Ba3ZnNb2O9 in P-3m1, Nb on Zn's site / r2SCAN with HSE06 band edges (remark: further charges may be stable) / N_unpaired (q = +2) 1
thenardite (Na2SO4) in Fddd, No. 70, 300 K / r²SCAN / lattice contribution to the thermal conductivity along a within one grain of size 100 nm 1.6 W/mK / intragrain lattice thermal conductivity along b for a grain size of 100 nm 1.8 W/mK / κL ∥ c (within one 100 nm grain) 2.3 W/mK
BaIrO3 in Cmcm / r²SCAN / absolute value of eQV_zz/h at the iridium nucleus 103 MHz / highest nuclear quadrupole resonance frequency of iridium 53.6 MHz
a-Nb0.8Y0.2O2.3 on single-layer WSe2 / r2SCAN with hybrid band edges (remark: a learned potential made the glass; this method failed its lab check) / conduction-band offset ΔEc (insulator minus the semiconductor) -0.102 eV
Ta2AuC in R-3m, No. 166, Mössbauer signal from 197Au nuclei / r²SCAN / Au Mössbauer ΔEQ -3.85 mm/s / EFG tensor eigenvalue Vzz for Au -36.3 ×10²¹ V/m² / (Vxx − Vyy)/Vzz at the Au site 0.00
La2TiO5 in Pnma, No. 62, Nb replacing Ti (Nb_Ti) / r2SCAN with HSE06 band edges / (0/+) CTL below the CBM 0.70 eV
La6BiAs4 in Cmcm, No. 63 / r2SCAN+rVV10 / electronic density of states N(EF) with SO coupling 0.42 per eV per atom
ZrFeCo2 in R-3m, No. 166 / r2SCAN + spin-orbit coupling / magneto-crystalline anisotropy energy density K_MCA 0.10 MJ/m³ / magnetocrystalline anisotropy (MCA) 0.012 meV per magnetic atom
MgZrNi10 in Pmmm, No. 47 / r2SCAN + spin-orbit coupling / zirconium orbital moment m_orb for S ∥ c -0.007 μB
Ba2BiInS5 in Cmc21 / HSE06 + spin-orbit coupling / carrier concentration n = p in the undoped material at 900 K 5.4e+14 cm⁻³
chalcopyrite-type CuPN2(101)/tetragonal InGaSb2(001) [zincblende (100)] heterostructure / r2SCAN+rVV10 with HSE06 band edges (remark: this method missed its lab check) / Ev(film) - Ev(substrate) -1.25 eV / Ec(film) - Ec(substrate) 1.95 eV
Sc3Zr3IrTe2 in P-62m, No. 189, Mössbauer signal from 193Ir nuclei / r²SCAN / Ir Mössbauer ΔEQ 4.43 mm/s / EFG tensor eigenvalue Vzz for Ir 28.8 ×10²¹ V/m² / (Vxx − Vyy)/Vzz at the Ir site 0.00
Bi6SeO12 in R-3, No. 148, Sn replacing Bi (Sn_Bi) / r2SCAN with HSE06 band edges / zero-phonon transition energy for hole capture by the q = -1 defect 2.87 eV / dFC (hole capture, initial charge state -1) 1.98 eV / mean phonon energy ħω for hole capture at q = -1 28 meV / lower limit on the Huang–Rhys factor for hole capture by a center of charge -1 71.2 / crossing-point barrier for nonradiative multiphonon hole capture by the center in charge state -1 0.10 eV / luminescence band maximum for radiative capture of a hole by the defect with charge -1 0.90 eV
Y2CoPd in P4/mmm / r2SCAN + spin-orbit coupling / yttrium orbital moment m_orb for S ∥ c -0.006 μB / m_orb(Y) for M ∥ a -0.005 μB
cubic YB12(111)/cubic LaB6(111) interface / r2SCAN+rVV10 (remark: the work of separation and contact potential missed their lab checks) / W_sep 3.09 J m⁻² / work function of the film minus that of the substrate 1.24 eV
BaPtGe2 in Cmcm, No. 63 / r²SCAN / EFG tensor eigenvalue Vzz for Pt 8.89 ×10²¹ V/m² / (Vxx − Vyy)/Vzz at the Pt site 0.72
HfPd6Au2 in C2/m / r²SCAN / (Vxx − Vyy)/Vzz at the Hf site 0.76 / EFG tensor eigenvalue Vzz for Au -10.7 ×10²¹ V/m² / (Vxx − Vyy)/Vzz at the Au site 0.04
SmVO3 in P21/c, No. 14 / r2SCAN+U / valence-band separation Ev1 − Ev2 within the VBM spin channel 0.01 eV
Ba3P6O6N8 in P-3, No. 147, C replacing O (C_O), equilibrated with the crystal's decomposition phases / r2SCAN with HSE06 band edges / formation energy at the VBM for charge state +3 1.79 eV / formation energy at the VBM for charge state +2 2.24 eV
SiH in P-3m1, No. 164, 300 K / r2SCAN+rVV10 / κph with boundary scattering for 100 nm grains 8.8 W/mK / anharmonic phonon linewidth as a percentage of phonon frequency (weighted by heat capacity) 0.96
MgAuZn in P63/mmc, No. 194 / r²SCAN / EFG tensor eigenvalue Vzz for Au 20.0 ×10²¹ V/m² / (Vxx − Vyy)/Vzz at the Au site 0.00
SrCrO3 in P4/mbm, No. 127 / r2SCAN + spin-orbit coupling / magneto-crystalline anisotropy energy density K_MCA 0.20 MJ/m³ / magnetocrystalline anisotropy (MCA) 0.069 meV per magnetic atom
Co3Ga2Al in P4/mmm / r²SCAN / real permittivity ε′ at 633 nm 1.7
UOs3B2 in P6/mmm, No. 191, Mössbauer signal from 189Os nuclei / r²SCAN / isomer shift δ at the Os site referred to the iridium-189 source -0.17 mm/s
Ni2MnTi3(PO4)6 in R3, No. 146 / r2SCAN+U / 298 K rms displacement ⟨u_c²⟩^(1/2) of phosphorus atoms 0.074 angstrom / P RMS displacement ⊥ c at 298 K 0.063 angstrom / 298 K rms displacement ⟨u_c²⟩^(1/2) of oxygen atoms 0.096 angstrom / O RMS displacement ⊥ c at 298 K 0.097 angstrom
trigonal TiSe2(0001)/β-PbF2(111) interface / r2SCAN+rVV10 with HSE06 band edges (remark: this method failed a lab check: a barrier's change between two metals on one substrate) / Ec − EF at the interface 3.47 eV
Ge3As2Te6 in R3m / r2SCAN + spin-orbit coupling (remark: The undoped crystal's own electrons and holes change the coefficient by 10 μV/K or more up to 10²⁰ per cm³ at 300 K, up to 10²⁰ at 600 K and up to 10²⁰ at 900 K, and the second set's often at heavier doping and lower temperature too. Those values hang on the overlap, and on giving electrons and holes the same relaxation time. r2SCAN can close a real gap. HSE06 gives these bands no gap) / thermoelectric power of the undoped crystal parallel to the c axis at 300 K 49 μV K⁻¹ / thermoelectric power of the undoped crystal parallel to the c axis at 600 K 48 μV K⁻¹ / thermoelectric power of the undoped crystal parallel to the c axis at 900 K 41 μV K⁻¹
Ca3Ga2Si3O12 in Ia-3d, at 300 K / r²SCAN / κph 8.0 W/mK / κph with boundary scattering for 100 nm grains 5.0 W/mK / lattice heat diffusivity 3.0 mm²/s / percentage of lattice thermal conductivity from wave-like tunnelling 16
FeGa3 in P42/mnm, No. 136 / GW (G0W0 from r2SCAN) / calculated Eg (direct) 0.84 eV / VBM quasiparticle weight Z 0.71 / Z_CBM 0.72 / calculated E_gap with SO coupling 0.65 eV / calculated direct gap Eg,dir with spin-orbit coupling included 0.84 eV
Sc3Cu2In4 in C2/m / r²SCAN / Curie–Weiss temperature 154 K
V3Cr2Ru3 in Immm / r2SCAN + spin-orbit coupling / m_orb(Cr) for M ∥ b 0.003 μB / m_orb(Cr) for M ∥ a -0.001 μB
Ni12IrZn3 in P4/mmm / r2SCAN + spin-orbit coupling / magneto-crystalline anisotropy energy density K_MCA 3.99 MJ/m³ / magnetocrystalline anisotropy (MCA) 0.34 meV per magnetic atom / anisotropy field 22 T / magnetic hardness parameter √(K/(μ₀M_s²)) 4.97 / upper bound on (BH)_max 40 kJ/m³